Computed values

non-crystalline InGaZnO₄, Zn atom (neighbours O at 1.89, 1.94 and 2.08 Å; H at 1.66 Å; nearest metal Zn at 2.98 Å; 1.66 Å from the defect) at an O vacancy holding one H (charge -1; as H on metal; the missing O was bonded to 1 In and 3 Zn; nearest metals Zn at 1.7 Å, Zn at 1.9 Å, Zn at 2.6 Å, In at 3.1 Å and Ga at 3.3 Å) by LAK ΔSCF on r2SCAN geometries (remark: not checked against measurements; a learned potential made the glass; metals trap two of the electrons, and in HSE06 such forms are almost never as stable as charge +1; without the cell's charged background, about 0.2 eV higher per unit of positive charge) => Zn 2p chemical shift in binding energy, referenced to the average of all Zn sites in the defect-free film -0.05 eV